First-principles data

pyrite-type CuS₂(001) slab, 11.5 Å thick film
functional: DFT (LDA)
average distance from each atom to its closest neighbor: 2.139 angstrom
slab thickness d between the centres of the outermost atoms: 9.675 angstrom
shortest interatomic distance: 2.030 angstrom

Al₃CoRhRu(010) slab (space group Amm2), 4.1 Å thick film
functional: DFT-PBEsol
average distance from each atom to its closest neighbor: 2.499 angstrom
slab thickness d between the centres of the outermost atoms: 2.360 angstrom
shortest interatomic distance: 2.466 angstrom

TiZrN₂(110) slab (space group P4/mmm), 4.4 Å thick film
functional: DFT-PBEsol
average distance from each atom to its closest neighbor: 2.110 angstrom
slab thickness d between the centres of the outermost atoms: 2.249 angstrom
shortest interatomic distance: 2.056 angstrom

GeZrO₄(010) slab (space group P2₁/m), 5.6 Å thick film
functional: DFT-PBE
average distance from each atom to its closest neighbor: 1.841 angstrom
slab thickness d between the centres of the outermost atoms: 4.602 angstrom
shortest interatomic distance: 1.784 angstrom

Si2CGe (space group P3m1), (11-20) surface, 3.5 Å film
functional: DFT-PBE
average distance from each atom to its closest neighbor: 1.935 angstrom
slab thickness d between the centres of the outermost atoms: 2.721 angstrom
shortest interatomic distance: 1.790 angstrom

Ge₂Sb₂Te₅(010) slab (space group Cm), 9.0 Å thick film
functional: DFT-PBEsol
average distance from each atom to its closest neighbor: 2.790 angstrom
slab thickness d between the centres of the outermost atoms: 6.553 angstrom
shortest interatomic distance: 2.692 angstrom

Cd₃Mg, (111) film, around 10 angstroms thick, outermost cadmium swapped out for indium
functional: DFT-PBE
average distance from each atom to its closest neighbor: 3.120 angstrom
distance between the outermost atomic planes: 8.037 angstrom
distance from a substituent to the closest unsubstituted atom of the slab: 3.159 angstrom

PtNi(10-10) slab (space group R-3m), 4.6 Å thick film
functional: DFT-PBEsol
average distance from each atom to its closest neighbor: 2.469 angstrom
slab thickness d between the centres of the outermost atoms: 3.388 angstrom
shortest interatomic distance: 2.433 angstrom

Si₂C₃, (001) film, around 8 angstroms thick, outermost silicon swapped out for tin
functional: DFT-PBEsol
average distance from each atom to its closest neighbor: 1.698 angstrom
distance between the outermost atomic planes: 9.436 angstrom
distance from a substituent to the closest unsubstituted atom of the slab: 2.702 angstrom

Ge₅STe₄(010) slab (space group Cm), 8.3 Å thick film
functional: DFT-PBE
average distance from each atom to its closest neighbor: 2.688 angstrom
slab thickness d between the centres of the outermost atoms: 6.605 angstrom
shortest interatomic distance: 2.385 angstrom

TiOBr (space group Pmmn), sheet, 1-layer
functional: r2SCAN+rVV10
average distance from each atom to its closest neighbor: 2.197 angstrom
distance between the outermost atomic planes: 5.184 angstrom
a-axis length: 3.365 angstrom
b lattice parameter: 4.012 angstrom

zinc-blende ZnO(110) slab, 9.8 Å thick film
functional: DFT-PBE
average distance from each atom to its closest neighbor: 1.952 angstrom
slab thickness d between the centres of the outermost atoms: 8.197 angstrom
shortest interatomic distance: 1.879 angstrom

wurtzite MgO(11-20) slab (space group P6₃mc), 5.0 Å thick film
functional: DFT-PBEsol
average distance from each atom to its closest neighbor: 1.923 angstrom
slab thickness d between the centres of the outermost atoms: 3.260 angstrom
shortest interatomic distance: 1.906 angstrom

GaAl₅Se₆, sheet
functional: DFT-r2SCAN
average distance from each atom to its closest neighbor: 2.443 angstrom
distance between the outermost atomic planes: 4.878 angstrom
a-axis length: 3.759 angstrom
b lattice parameter: 19.52 angstrom
average distance between Al and its 4 nearest neighbours: 2.475 angstrom

MoNi, (101) film, about 11 Å thick ({111} on the underlying cubic axes), with Pt for the outermost Ni
functional: DFT-PBEsol
average distance from each atom to its closest neighbor: 2.530 angstrom
distance between the outermost atomic planes: 9.315 angstrom
distance from a substituent to the closest unsubstituted atom of the slab: 2.665 angstrom

HfZr4Se10 (space group R-3m), (0001) surface, 15.0 Å film
functional: DFT-PBEsol
average distance from each atom to its closest neighbor: 2.667 angstrom
slab thickness d between the centres of the outermost atoms: 13.29 angstrom
shortest interatomic distance: 2.559 angstrom